monoclinic ZrO2 (space group P21/c), Ga migration by the interstitial mechanism, path: the lowest for long-range travel within one plane, charge +3 by HSE06 (remark: a rival form or path lies close; not checked against measurements) → lowest eigenvalue of the saddle-point elastic dipole tensor relative to the orientation-averaged ground state (positive for lattice expansion) -8.0 eV, ΔP2 (ΔP1 ≤ ΔP2 ≤ ΔP3), principal values of the saddle-point elastic dipole minus the orientation-averaged ground-state dipole, positive = expansive 15.4 eV, highest principal value of the activation elastic dipole tensor (saddle point minus orientation-averaged ground state, positive for expansion) 20.4 eV
W (space group Im-3m), Ag migration by the vacancy mechanism, path: the lowest for long-range travel, on W's site, paired with a vacancy of W by r²SCAN (remark: the same calculation in PBEsol missed its lab check) → lowest eigenvalue of the saddle-point elastic dipole tensor relative to the orientation-averaged ground state (positive for lattice expansion) -3.5 eV, ΔP2 (ΔP1 ≤ ΔP2 ≤ ΔP3), principal values of the saddle-point elastic dipole minus the orientation-averaged ground-state dipole, positive = expansive 3.1 eV, highest principal value of the activation elastic dipole tensor (saddle point minus orientation-averaged ground state, positive for expansion) 6.3 eV
cuprite cuprous oxide, interstitial In diffusion, path: the lowest for long-range travel, charge +1 by GGA-PBEsol (remark: a rival form or path lies close; not checked against measurements) → lowest eigenvalue of the saddle-point elastic dipole tensor relative to the orientation-averaged ground state (positive for lattice expansion) -10.1 eV, ΔP2 (ΔP1 ≤ ΔP2 ≤ ΔP3), principal values of the saddle-point elastic dipole minus the orientation-averaged ground-state dipole, positive = expansive -9.8 eV, highest principal value of the activation elastic dipole tensor (saddle point minus orientation-averaged ground state, positive for expansion) -2.6 eV
ordered Hf0.5Zr0.5O2 (space group Pc), interstitial Pt diffusion, an ordered alloy, path: the lowest for long-range travel along one line, charge +2 by GGA-PBEsol (remark: a rival form or path lies close; not checked against measurements) → lowest eigenvalue of the saddle-point elastic dipole tensor relative to the orientation-averaged ground state (positive for lattice expansion) -14.0 eV, ΔP2 (ΔP1 ≤ ΔP2 ≤ ΔP3), principal values of the saddle-point elastic dipole minus the orientation-averaged ground-state dipole, positive = expansive 6.2 eV, highest principal value of the activation elastic dipole tensor (saddle point minus orientation-averaged ground state, positive for expansion) 26.2 eV
body-centered cubic molybdenum, V_Mo-mediated Ru_Mo diffusion, path: the lowest for long-range travel by r²SCAN (remark: a rival form or path lies close; the same calculation in PBEsol missed its lab check) → lowest eigenvalue of the saddle-point elastic dipole tensor relative to the orientation-averaged ground state (positive for lattice expansion) -3.8 eV, ΔP2 (ΔP1 ≤ ΔP2 ≤ ΔP3), principal values of the saddle-point elastic dipole minus the orientation-averaged ground-state dipole, positive = expansive 1.7 eV, highest principal value of the activation elastic dipole tensor (saddle point minus orientation-averaged ground state, positive for expansion) 2.2 eV
theta-tantalum nitride, V_Ta-mediated Zn_Ta diffusion, path: the lowest for long-range travel within one plane by r²SCAN (remark: not checked against measurements) → lowest eigenvalue of the saddle-point elastic dipole tensor relative to the orientation-averaged ground state (positive for lattice expansion) 0.8 eV, ΔP2 (ΔP1 ≤ ΔP2 ≤ ΔP3), principal values of the saddle-point elastic dipole minus the orientation-averaged ground-state dipole, positive = expansive 3.9 eV, highest principal value of the activation elastic dipole tensor (saddle point minus orientation-averaged ground state, positive for expansion) 14.6 eV
C54 titanium disilicide (space group Fddd), V_Ti-mediated Al_Ti diffusion, path: the lowest for long-range travel within one plane by RPBE (remark: a rival form or path lies close; not checked against measurements) → lowest eigenvalue of the saddle-point elastic dipole tensor relative to the orientation-averaged ground state (positive for lattice expansion) -1.3 eV, ΔP2 (ΔP1 ≤ ΔP2 ≤ ΔP3), principal values of the saddle-point elastic dipole minus the orientation-averaged ground-state dipole, positive = expansive 11.3 eV, highest principal value of the activation elastic dipole tensor (saddle point minus orientation-averaged ground state, positive for expansion) 14.7 eV
α-quartz silica, interstitial Au diffusion, path: the lowest for long-range travel along one line, charge -1 by r²SCAN (remark: a rival form or path lies close; not checked against measurements) → lowest eigenvalue of the saddle-point elastic dipole tensor relative to the orientation-averaged ground state (positive for lattice expansion) -6.4 eV, ΔP2 (ΔP1 ≤ ΔP2 ≤ ΔP3), principal values of the saddle-point elastic dipole minus the orientation-averaged ground-state dipole, positive = expansive 0.2 eV, highest principal value of the activation elastic dipole tensor (saddle point minus orientation-averaged ground state, positive for expansion) 2.7 eV
α-titanium (space group P6_3/mmc), V_Ti-mediated Si_Ti diffusion, path: the lowest for long-range travel within one plane by GGA-PBEsol (remark: a rival form or path lies close; this method missed its lab check) → lowest eigenvalue of the saddle-point elastic dipole tensor relative to the orientation-averaged ground state (positive for lattice expansion) -1.7 eV, ΔP2 (ΔP1 ≤ ΔP2 ≤ ΔP3), principal values of the saddle-point elastic dipole minus the orientation-averaged ground-state dipole, positive = expansive -0.8 eV, highest principal value of the activation elastic dipole tensor (saddle point minus orientation-averaged ground state, positive for expansion) 9.1 eV
disilicon dinitride oxide (Si2N2O) (space group Cmc2_1), interstitial H diffusion, path: the lowest for long-range travel along one line, charge +1 by HSE06 (remark: a rival form or path lies close; not checked against measurements) → lowest eigenvalue of the saddle-point elastic dipole tensor relative to the orientation-averaged ground state (positive for lattice expansion) -1.9 eV, ΔP2 (ΔP1 ≤ ΔP2 ≤ ΔP3), principal values of the saddle-point elastic dipole minus the orientation-averaged ground-state dipole, positive = expansive 3.6 eV, highest principal value of the activation elastic dipole tensor (saddle point minus orientation-averaged ground state, positive for expansion) 7.0 eV
o-hafnium oxide (space group Pca2_1), interstitial Li diffusion, path: the lowest for long-range travel along one line, charge +1 by r²SCAN (remark: not checked against measurements) → lowest eigenvalue of the saddle-point elastic dipole tensor relative to the orientation-averaged ground state (positive for lattice expansion) -6.5 eV, ΔP2 (ΔP1 ≤ ΔP2 ≤ ΔP3), principal values of the saddle-point elastic dipole minus the orientation-averaged ground-state dipole, positive = expansive 0.5 eV, highest principal value of the activation elastic dipole tensor (saddle point minus orientation-averaged ground state, positive for expansion) 6.2 eV
sapphire (alumina), interstitial Zr diffusion, path: the lowest for long-range travel along one line, charge +2 by HSE06 (remark: a rival form or path lies close; not checked against measurements) → lowest eigenvalue of the saddle-point elastic dipole tensor relative to the orientation-averaged ground state (positive for lattice expansion) -2.3 eV, ΔP2 (ΔP1 ≤ ΔP2 ≤ ΔP3), principal values of the saddle-point elastic dipole minus the orientation-averaged ground-state dipole, positive = expansive 1.5 eV, highest principal value of the activation elastic dipole tensor (saddle point minus orientation-averaged ground state, positive for expansion) 9.2 eV
zircon-type hafnium silicate, interstitial La diffusion, path: the lowest for long-range travel along one line, charge +3 by GGA-PBEsol (remark: not checked against measurements) → lowest eigenvalue of the saddle-point elastic dipole tensor relative to the orientation-averaged ground state (positive for lattice expansion) -24.0 eV, ΔP2 (ΔP1 ≤ ΔP2 ≤ ΔP3), principal values of the saddle-point elastic dipole minus the orientation-averaged ground-state dipole, positive = expansive 10.8 eV, highest principal value of the activation elastic dipole tensor (saddle point minus orientation-averaged ground state, positive for expansion) 20.0 eV
fcc silver, V_Ag-mediated Ni_Ag diffusion, path: the lowest for long-range travel by RPBE (remark: a rival form or path lies close; the same calculation in PBEsol missed its lab check) → lowest eigenvalue of the saddle-point elastic dipole tensor relative to the orientation-averaged ground state (positive for lattice expansion) -0.1 eV, ΔP2 (ΔP1 ≤ ΔP2 ≤ ΔP3), principal values of the saddle-point elastic dipole minus the orientation-averaged ground-state dipole, positive = expansive 1.1 eV, highest principal value of the activation elastic dipole tensor (saddle point minus orientation-averaged ground state, positive for expansion) 4.7 eV
cubic indium phosphide (space group F-43m), interstitial O diffusion, path: the lowest for long-range travel, charge 0 by r²SCAN (remark: this method missed its lab check) → lowest eigenvalue of the saddle-point elastic dipole tensor relative to the orientation-averaged ground state (positive for lattice expansion) -2.6 eV, ΔP2 (ΔP1 ≤ ΔP2 ≤ ΔP3), principal values of the saddle-point elastic dipole minus the orientation-averaged ground-state dipole, positive = expansive -2.4 eV, highest principal value of the activation elastic dipole tensor (saddle point minus orientation-averaged ground state, positive for expansion) 0.7 eV
alpha-tantalum, Ta vacancy diffusion, path: a nearest-neighbour hop by RPBE (remark: the same calculation in PBEsol missed its lab check) → lowest eigenvalue of the saddle-point elastic dipole tensor relative to the orientation-averaged ground state (positive for lattice expansion) -3.0 eV, ΔP2 (ΔP1 ≤ ΔP2 ≤ ΔP3), principal values of the saddle-point elastic dipole minus the orientation-averaged ground-state dipole, positive = expansive 2.4 eV, highest principal value of the activation elastic dipole tensor (saddle point minus orientation-averaged ground state, positive for expansion) 2.4 eV